When Ca2ClP (space group R-3m, #166) is calculated with r²SCAN+rVV10, the volume per atom is 25.0 Å3/atom.

When LiIrO3 (space group R3c) is calculated with r²SCAN, the volume per atom is 9.6 Å3/atom.

We ran r²SCAN on Be3CoNi (space group Cmcm, #63) and found that its volume per atom is 8.4 Å3/atom.

When KBaInI4 (space group I212121) is calculated with r²SCAN+rVV10, the volume per atom is 40.5 Å3/atom.